DFT results

Task: estimate the MN12-SX result for Hf2Ni3CuAl2 (P3m1) (pressure: 9 GPa).
Answer: density of states within about 0.2 eV of the Fermi level 0.233 states/eV per atom

Task: estimate the r²SCAN result for Ti5TaSb2 (P-4m2).
Answer: formation energy -0.4 eV per atom

Q: What does CHGNet 0.3.0 (machine-learned potential) give for Pt3AuSn8 (R-3)?
A: The volume is 24 Å³ per atom.

Task: estimate the r²SCAN result for ZrPdGe (Pnma).
Answer: shear modulus (Hill average) 82.71 GPa, Young's modulus (Hill average) 211.7 GPa, Poisson's ratio (Hill average) 0.280, longitudinal speed of sound in a polycrystal 5.567 km/s, transverse speed of sound in a polycrystal 3.078 km/s and elastic Debye temperature 396.0 K

Task: estimate the r²SCAN+D3(BJ) result for C10H8N6 (P2_1/c) (sheared by +3.38% between the [100] and [010] axes).
Answer: mean electron effective mass 4.06 electron masses

Task: estimate the PBEsol+D3(BJ) result for CTe2 (P4_2/mnm) (pressure: 0.5 GPa) (remark: doubtful: the gap is so narrow that the bands may be inverted).
Answer: mean electron effective mass 0.30 electron masses

Task: estimate the AM05 result for AlGa (R-3m) (biaxially strained by -0.5% in the (0001) plane).
Answer: density of states within about 0.2 eV of the Fermi level 0.395 states/eV per atom and mean Fermi velocity 14.18 10⁵ m/s

Q: What does GFN1-xTB (tight binding) give for NbW3S4Se4 (P-6m2) (-3% (0001) biaxial strain, out-of-plane dimension fixed)?
A: The density of states within about 0.4 eV of the Fermi level is 0.474 states/eV per atom.

Q: What does GGA-PBEsol give for ScNi2Sb (Fm-3m)?
A: The volume is 15 Å³ per atom.

Task: estimate the r²SCAN result for CdZn2SeTe2 (P3m1).
Answer: mean electron effective mass 0.11 electron masses

Task: estimate the MACE-MPA-0 (machine-learned potential) result for beta-AgLi (Pm-3m) (fixed AgZn cell) (remark: without LO-TO splitting).
Answer: highest zone-center phonon frequency 298 cm⁻¹

Task: estimate the HSE result for Mg2Al2O5 (P63/mmc).
Answer: computed smallest direct gap 5.457 eV, hole mass (harmonic mean over directions) 2.237 m_e and median energy of the optical transitions 13.43 eV

Q: What does r²SCAN give for V10FeCo (I4/mmm) (fixed Nb10FeCo cell) (remark: doubtful)?
A: The density of states within about 0.4 eV of the Fermi level is 1.099 states/eV per atom, the spin polarisation near the Fermi level is -31.65 % and the largest spin moment on one atom is 2.995 μB.

Task: estimate the r²SCAN result for BaTi2SnO6 (P4/mmm).
Answer: density 5.989 g/cm³, mean distance to the nearest neighbour 2.133 Å, lattice constant a 3.963 Å, lattice constant c 7.907 Å and mean distance from the Sn site to its 12 nearest neighbours 2.779 Å

Task: estimate the PET-MAD-S 1.6 (machine-learned potential) result for BaPbCl4 (P4/mmm).
Answer: lowest optical phonon at the zone centre (negative if imaginary) 28.67 cm⁻¹

Task: estimate the HSE result for WO2 (Pbcn) (fixed SnO2 cell).
Answer: computed band gap 0.0 eV